{"formula": "Hf₂InB₂ (hafnium indium boride)", "sg": "No. 65", "xc": "r2SCAN", "formation energy per atom [eV per atom]": -0.67}
{"formula": "BaAg2Si2", "sg": "I4/mmm", "case": "-2% biaxial strain in the (110) plane", "xc": "r2SCAN", "lowest q = 0 optical phonon frequency ν_opt (minus sign if imaginary) [cm-1]": 64.10}